First-principles data

Crystal & Symmetry & Method & Remark & Result \\
\hline
orthorhombic CoNiCu2 & Pmmm, #47 & EAM (force field) & without LO-TO splitting & highest zone-center phonon 302 cm⁻¹ \\
trigonal Sn4S7Se & P3m1, #156 & HSE06@PBE & - & theoretical widest gap near the Fermi level 1.345 eV; theoretical gap between filled and empty levels 1.345 eV \\